Computed values

BeGaNS in Pca2_1, No. 29 by DFT (r2SCAN) -> lattice thermal conductivity along the a axis at 300 K from the Boltzmann transport equation with r2SCAN 45.78 W/m·K, lattice thermal cond. κ_latt ∥ b (T = 300 K, r2SCAN, Boltzmann eq.) 33.74 W/m·K, lattice thermal conductivity along the c axis at 300 K (BTE, r2SCAN) 55.75 W/m·K, phonon mean free path at 50% cumulative lattice thermal conductivity at 300 K (BTE, r2SCAN) 263.8 nm, lattice contribution to the thermal conductivity at 300 K (directional average, single isotope per element, r2SCAN + BTE) 47.49 W/m·K, Γ_4ph/Γ_total of heat-carrying phonons at 300 K (r2SCAN, BTE) 2.6 %
MgZn4S5 in P3m1, No. 156 by DFT (r2SCAN) -> lattice thermal conductivity along the a axis at 300 K from the Boltzmann transport equation with r2SCAN 22.89 W/m·K, lattice thermal cond. κ_latt ∥ b (T = 300 K, r2SCAN, Boltzmann eq.) 22.89 W/m·K, lattice thermal conductivity along the c axis at 300 K (BTE, r2SCAN) 13.04 W/m·K, phonon mean free path at 50% cumulative lattice thermal conductivity at 300 K (BTE, r2SCAN) 246.3 nm, lattice contribution to the thermal conductivity at 300 K (directional average, single isotope per element, r2SCAN + BTE) 20.58 W/m·K, Γ_4ph/Γ_total of heat-carrying phonons at 300 K (r2SCAN, BTE) 12.0 %
CdZnSe2 in P-4m2, No. 115 by r2SCAN+rVV10 -> lattice thermal conductivity along the a axis at 300 K from the Boltzmann transport equation with r2SCAN 6.96 W/m·K, lattice thermal cond. κ_latt ∥ b (T = 300 K, r2SCAN, Boltzmann eq.) 6.96 W/m·K, lattice thermal conductivity along the c axis at 300 K (BTE, r2SCAN) 6.11 W/m·K, phonon mean free path at 50% cumulative lattice thermal conductivity at 300 K (BTE, r2SCAN) 95.0 nm, lattice contribution to the thermal conductivity at 300 K (directional average, single isotope per element, r2SCAN + BTE) 6.82 W/m·K, Γ_4ph/Γ_total of heat-carrying phonons at 300 K (r2SCAN, BTE) 19.6 %
Mg2PbAs2 in Pnma, No. 62 by r2SCAN+rVV10 -> lattice thermal conductivity along the a axis at 300 K from the Boltzmann transport equation with r2SCAN 1.09 W/m·K, lattice thermal cond. κ_latt ∥ b (T = 300 K, r2SCAN, Boltzmann eq.) 2.53 W/m·K, lattice thermal conductivity along the c axis at 300 K (BTE, r2SCAN) 1.33 W/m·K, phonon mean free path at 50% cumulative lattice thermal conductivity at 300 K (BTE, r2SCAN) 21.8 nm, lattice contribution to the thermal conductivity at 300 K (directional average, single isotope per element, r2SCAN + BTE) 1.66 W/m·K, Γ_4ph/Γ_total of heat-carrying phonons at 300 K (r2SCAN, BTE) 8.0 %
Cu2SiS3 in Cmc2_1, No. 36 by DFT (r2SCAN) -> lattice thermal conductivity along the a axis at 300 K from the Boltzmann transport equation with r2SCAN 5.81 W/m·K, lattice thermal cond. κ_latt ∥ b (T = 300 K, r2SCAN, Boltzmann eq.) 5.82 W/m·K, lattice thermal conductivity along the c axis at 300 K (BTE, r2SCAN) 6.30 W/m·K, phonon mean free path at 50% cumulative lattice thermal conductivity at 300 K (BTE, r2SCAN) 209.1 nm, lattice contribution to the thermal conductivity at 300 K (directional average, single isotope per element, r2SCAN + BTE) 6.01 W/m·K, Γ_4ph/Γ_total of heat-carrying phonons at 300 K (r2SCAN, BTE) 14.6 % [experiment: thermal conductivity = 2.3 W/(m K) (high-temperature form, 300 K), thermal conductivity = 2.3 W/(m K) (high-temperature allotrope, polycrystal, 298 K)]
Zn7CoTe8 in P-4m2, No. 115 by r2SCAN+rVV10 (remark: without scattering by spins) -> lattice thermal conductivity along the a axis at 300 K from the Boltzmann transport equation with r2SCAN 21.01 W/m·K, lattice thermal cond. κ_latt ∥ b (T = 300 K, r2SCAN, Boltzmann eq.) 21.01 W/m·K, lattice thermal conductivity along the c axis at 300 K (BTE, r2SCAN) 14.37 W/m·K, lattice contribution to the thermal conductivity at 300 K (directional average, single isotope per element, r2SCAN + BTE) 19.50 W/m·K, phonon thermal conductivity κ_ph in the direction where it is highest, from the Boltzmann equation with r2SCAN at 300 K 21.01 W/m·K
c-silicon by DFT (r2SCAN) -> lattice thermal conductivity along the a axis at 300 K from the Boltzmann transport equation with r2SCAN 159.71 W/m·K, lattice thermal cond. κ_latt ∥ b (T = 300 K, r2SCAN, Boltzmann eq.) 159.71 W/m·K, lattice thermal conductivity along the c axis at 300 K (BTE, r2SCAN) 159.71 W/m·K, phonon mean free path at 50% cumulative lattice thermal conductivity at 300 K (BTE, r2SCAN) 445.9 nm, lattice contribution to the thermal conductivity at 300 K (directional average, single isotope per element, r2SCAN + BTE) 169.54 W/m·K, Γ_4ph/Γ_total of heat-carrying phonons at 300 K (r2SCAN, BTE) 7.1 % [experiment: thermal conductivity = 1.5 W/(cm K) (diamond)]
PbPtSe3 in P2_1/m, No. 11 by r2SCAN+rVV10 (remark: without scattering by electrons; metallic, and in good metals electrons carry most of the heat; the lattice part leaves out scattering by electrons, so may be too high) -> lattice thermal conductivity along the a axis at 300 K from the Boltzmann transport equation with r2SCAN 2.41 W/m·K, lattice thermal cond. κ_latt ∥ b (T = 300 K, r2SCAN, Boltzmann eq.) 7.22 W/m·K, lattice thermal conductivity along the c axis at 300 K (BTE, r2SCAN) 0.68 W/m·K, lattice contribution to the thermal conductivity at 300 K (directional average, single isotope per element, r2SCAN + BTE) 3.49 W/m·K, phonon thermal conductivity κ_ph in the direction where it is highest, from the Boltzmann equation with r2SCAN at 300 K 7.22 W/m·K
SrPt4P6 in C2/c, No. 15 by DFT (r2SCAN) -> lattice thermal conductivity along the a axis at 300 K from the Boltzmann transport equation with r2SCAN 14.67 W/m·K, lattice thermal cond. κ_latt ∥ b (T = 300 K, r2SCAN, Boltzmann eq.) 15.80 W/m·K, lattice thermal conductivity along the c axis at 300 K (BTE, r2SCAN) 12.80 W/m·K, phonon mean free path at 50% cumulative lattice thermal conductivity at 300 K (BTE, r2SCAN) 92.4 nm, lattice contribution to the thermal conductivity at 300 K (directional average, single isotope per element, r2SCAN + BTE) 14.57 W/m·K, Γ_4ph/Γ_total of heat-carrying phonons at 300 K (r2SCAN, BTE) 3.7 %
Cs3AgAl4O8 in Cmcm, No. 63 by DFT (r2SCAN) -> lattice thermal conductivity along the a axis at 300 K from the Boltzmann transport equation with r2SCAN 3.10 W/m·K, lattice thermal cond. κ_latt ∥ b (T = 300 K, r2SCAN, Boltzmann eq.) 2.15 W/m·K, lattice thermal conductivity along the c axis at 300 K (BTE, r2SCAN) 4.24 W/m·K, phonon mean free path at 50% cumulative lattice thermal conductivity at 300 K (BTE, r2SCAN) 4.3 nm, lattice contribution to the thermal conductivity at 300 K (directional average, single isotope per element, r2SCAN + BTE) 3.17 W/m·K, Γ_4ph/Γ_total of heat-carrying phonons at 300 K (r2SCAN, BTE) 11.2 %
Tl2BaSnTe4 in I-42d, No. 122 by r2SCAN+rVV10 (remark: without scattering by electrons; metallic, and in good metals electrons carry most of the heat; the lattice part leaves out scattering by electrons, so may be too high) -> lattice thermal conductivity along the a axis at 300 K from the Boltzmann transport equation with r2SCAN 0.35 W/m·K, lattice thermal cond. κ_latt ∥ b (T = 300 K, r2SCAN, Boltzmann eq.) 0.35 W/m·K, lattice thermal conductivity along the c axis at 300 K (BTE, r2SCAN) 0.47 W/m·K, lattice contribution to the thermal conductivity at 300 K (directional average, single isotope per element, r2SCAN + BTE) 0.39 W/m·K, phonon thermal conductivity κ_ph in the direction where it is highest, from the Boltzmann equation with r2SCAN at 300 K 0.47 W/m·K
ZrSn3O8 in P2/c, No. 13 by DFT (r2SCAN) -> lattice thermal conductivity along the a axis at 300 K from the Boltzmann transport equation with r2SCAN 15.49 W/m·K, lattice thermal cond. κ_latt ∥ b (T = 300 K, r2SCAN, Boltzmann eq.) 13.07 W/m·K, lattice thermal conductivity along the c axis at 300 K (BTE, r2SCAN) 16.86 W/m·K, phonon mean free path at 50% cumulative lattice thermal conductivity at 300 K (BTE, r2SCAN) 71.6 nm, lattice contribution to the thermal conductivity at 300 K (directional average, single isotope per element, r2SCAN + BTE) 15.46 W/m·K, Γ_4ph/Γ_total of heat-carrying phonons at 300 K (r2SCAN, BTE) 3.0 %
InGa2N3 in Pna2_1, No. 33 by r2SCAN+rVV10 -> lattice thermal conductivity along the a axis at 300 K from the Boltzmann transport equation with r2SCAN 57.15 W/m·K, lattice thermal cond. κ_latt ∥ b (T = 300 K, r2SCAN, Boltzmann eq.) 55.83 W/m·K, lattice thermal conductivity along the c axis at 300 K (BTE, r2SCAN) 68.28 W/m·K, phonon mean free path at 50% cumulative lattice thermal conductivity at 300 K (BTE, r2SCAN) 344.6 nm, lattice contribution to the thermal conductivity at 300 K (directional average, single isotope per element, r2SCAN + BTE) 65.06 W/m·K, Γ_4ph/Γ_total of heat-carrying phonons at 300 K (r2SCAN, BTE) 3.4 %
LiAlSi in F-43m by DFT (r2SCAN) -> lattice thermal conductivity along the a axis at 300 K from the Boltzmann transport equation with r2SCAN 20.19 W/m·K, lattice thermal cond. κ_latt ∥ b (T = 300 K, r2SCAN, Boltzmann eq.) 20.19 W/m·K, lattice thermal conductivity along the c axis at 300 K (BTE, r2SCAN) 20.19 W/m·K, phonon mean free path at 50% cumulative lattice thermal conductivity at 300 K (BTE, r2SCAN) 34.9 nm, lattice contribution to the thermal conductivity at 300 K (directional average, single isotope per element, r2SCAN + BTE) 20.75 W/m·K, Γ_4ph/Γ_total of heat-carrying phonons at 300 K (r2SCAN, BTE) 5.0 %
NdClF2 in R-3m, No. 166 by r2SCAN+rVV10 -> lattice thermal conductivity along the a axis at 300 K from the Boltzmann transport equation with r2SCAN 2.74 W/m·K, lattice thermal cond. κ_latt ∥ b (T = 300 K, r2SCAN, Boltzmann eq.) 2.74 W/m·K, lattice thermal conductivity along the c axis at 300 K (BTE, r2SCAN) 1.13 W/m·K, phonon mean free path at 50% cumulative lattice thermal conductivity at 300 K (BTE, r2SCAN) 31.8 nm, lattice contribution to the thermal conductivity at 300 K (directional average, single isotope per element, r2SCAN + BTE) 2.21 W/m·K, Γ_4ph/Γ_total of heat-carrying phonons at 300 K (r2SCAN, BTE) 10.9 %
GaN in P42/mnm by DFT (r2SCAN) -> lattice thermal conductivity along the a axis at 300 K from the Boltzmann transport equation with r2SCAN 138.25 W/m·K, lattice thermal cond. κ_latt ∥ b (T = 300 K, r2SCAN, Boltzmann eq.) 138.25 W/m·K, lattice thermal conductivity along the c axis at 300 K (BTE, r2SCAN) 199.01 W/m·K, phonon mean free path at 50% cumulative lattice thermal conductivity at 300 K (BTE, r2SCAN) 766.0 nm, lattice contribution to the thermal conductivity at 300 K (directional average, single isotope per element, r2SCAN + BTE) 170.60 W/m·K, Γ_4ph/Γ_total of heat-carrying phonons at 300 K (r2SCAN, BTE) 4.5 % [experiment: GaN (P63mc): thermal conductivity = 2 W/(cm K) (single crystal, 1e+18 carriers per cm³, in the basal plane, 298 K, n-type, laser flash), thermal conductivity = 2 W/(cm K) (single crystal, 1e+18 carriers per cm³, along c, 298 K, n-type, laser flash)]